DFT results

Compound & Space group & System & Functional & Remark & A_iso(⁷⁵As) [MHz] & ⁷⁵As anisotropic hyperfine constant b (A∥ = a + 2b) [MHz] \\
\hline
gallium(III) arsenide & - & B_Ga–Ga_As center, charge +1, spin 1/2, about Cs symmetry, nucleus: As with 1 B at 2.14 Å and 3 Ga at 2.47 to 2.49 Å, 3.47 Å from the atom with the most spin, mean of 2 alike & r2SCAN on HSE06 geometries & probably depends on the cell's size; the isotropic part lacks core polarization; in a test radical the isotropic part was over 25% off the all-electron value & 19.3 & 4.45 \\
4H-SiC & P63mc & As on Si's site next to Mg on Si's site, 4H polytype, charge 0, spin 1/2, on the quasi-cubic site of Si and the quasi-cubic site of Si, about C1 symmetry, nucleus: As with 4 C at 1.86 to 1.93 Å, part of the defect, 5.01 Å from the atom with the most spin & r2SCAN on HSE06 geometries & the isotropic part lacks core polarization; in a test radical the isotropic part was over 25% off the all-electron value & 0.98 & 1.34 \\
rutile germania & P42/mnm, #136 & As_Ge–As_Ge center, charge +1, spin 1/2, about C2v symmetry, nucleus: As with 6 O at 1.88 to 2.01 Å, part of the defect and with the most spin & r2SCAN on HSE06 geometries & this charge is never the stable one; the isotropic part lacks core polarization; in a test radical the isotropic part was over 25% off the all-electron value & 6969 & 3.26 \\
gallium(III) nitride & - & As_N–Li_Ga center, charge +1, spin 1/2, about C1 symmetry, nucleus: As with 1 N at 2.01 Å, 1 Li at 2.32 Å and 2 Ga at 2.41 to 2.46 Å, part of the defect and with the most spin & DD-PBE0 on HSE06 geometries & a lower, rearranged state exists; the isotropic part lacks core polarization & 255 & 157 \\